Simulation summary

| compound | space group | system | functional | remark | result |
|---|---|---|---|---|---|
| Li₅Rh₃In₈(110) slab | No. 221 | - | r2SCAN | on the Li3RhIn4 side of (110), C next to Li and Rh, O to In and Li | barrier to splitting gaseous CO2 in r2SCAN 0.01 eV; barrier to splitting adsorbed CO2 in r2SCAN 0.94 eV; transition-state energy for splitting CO2 in r2SCAN 0.01 eV |
| Fe₂₀Ge₃B₆ | No. 225 | - | r2SCAN | - | energy of formation -0.1 eV/atom |
| Nb₂GaGe₂Si | No. 51 | - | r2SCAN | - | energy of formation -0.3 eV/atom |
| Li₄Sr₂CaSi₂N₆(111̄) slab | No. 8 | - | r2SCAN | may be polar | surface energy 0.9 J/m2 |
| Zr₅Co₄ | No. 217 | - | r2SCAN | - | energy of formation -0.2 eV/atom |
| IrAl₂(111) slab | No. 225 | - | r2SCAN | - | work function 4.3 eV |
| TcSi₁₅N₃₁F | No. 146 | - | r2SCAN | - | theoretical band gap 1.2 eV |
| ScZrRh₂SbTe | No. 115 | hydrogen in an interstitial position (Hᵢ) | r2SCAN+rVV10, against HSE06's band edges | - | defect's donor level, below the conduction-band bottom 0.66 eV; defect's acceptor level, above the valence-band top 0.63 eV; defect's deepest level, from the nearer band edge 0.63 eV; formation energy of interstitial H⁺ at the valence-band top 1.20 eV |
| Ba2H3(BH4) | P3m1 | - | HSE06 | - | theoretical band gap 2.8 eV |
| Mg₄Sn₁₁Te₁₆(203) slab | No. 123 | - | r2SCAN+rVV10 | - | surface energy 0.4 J/m2 |
| ZnBeS₂ | No. 26 | - | r2SCAN+rVV10 | - | energy of formation -1.1 eV/atom |
| Ba₄Sc₂Hf₂O₁₁ | No. 46 | - | r2SCAN | - | energy of formation -3.5 eV/atom |
| Be₄Se₃S | No. 215 | - | HSE06 | - | volume 16 Å³/atom |
| Na₄GaVN₄ | No. 5 | - | r2SCAN | - | theoretical least direct gap 2.08 eV |
| Mo₂ZnSi₂(110) slab | No. 127 | - | r2SCAN | - | work function 4.2 eV |
| Ti₂GeO₆ | No. 136 | - | r2SCAN | - | net moment 0.0 μB/atom |
| ReCo₃Ni₂(0001) slab | No. 189 | slab: large | r2SCAN | - | adsorption energy of H2O by r2SCAN -0.75 eV; adsorption energy of NH3 by r2SCAN -1.27 eV; adsorption energy of H2O less that of NH3 by r2SCAN 0.53 eV |
| Ta₂N₃ | No. 115 | - | r2SCAN | - | density 13.14 g/cm³; energy above competing phases 43 meV/atom; cohesive energy 7.30 eV/atom; states at Fermi level 0.20 per eV per atom |
| NaAcTe₂ | No. 166 | - | r2SCAN+rVV10 | - | energy above competing phases -14 meV/atom |
| LiGdSi₂N₄ | No. 82 | - | an estimate of Ce³⁺'s light (r2SCAN+U ΔSCF and a learned potential's force constants) | - | estimated Stokes shift of Ce³⁺ 0.14 eV; estimated width of each of Ce³⁺'s two emission bands at 300 K 159 meV |
| Na₃AuO₃ | No. 136 | - | r2SCAN | - | net moment 0.0 μB/atom |
| SrCu₉Al₄(101̄4) slab | No. 161 | - | r2SCAN | - | surface energy 1.5 J/m2 |
| Ba2CeTcO6 | Fm-3m | - | r2SCAN+U | - | theoretical least direct gap 1.04 eV |
| CsAgTe(012) slab | No. 51 | - | r2SCAN+rVV10 | - | surface energy 0.3 J/m2 |